First-principles data

Task: estimate the GGA-PBE result for Cu2AlGaO4 [P-3m1, #164] (remark: without LO-TO splitting).
Answer: highest optical phonon frequency at Γ 751 cm-1

Task: estimate the AM05 result for In6PAs5 [Cm, #8] (remark: doubtful: it includes the strain energy of another functional's geometry).
Answer: formation enthalpy -0.21 eV/atom

Q: What does GGA-PBE give for CuAu-ordered InGaSb2?
A: The formation enthalpy is -0.13 eV/atom.

Q: What does r²SCAN+D3(BJ) give for GeSi2O6 [C222, #21] (remark: doubtful: it includes the strain energy of another functional's geometry)?
A: The formation enthalpy is -2.50 eV/atom.